SevenNet-0 (machine-learned potential) predicts that Pd4CoNi4 (I4/mmm) has a volume of 13.0 Å³ per atom.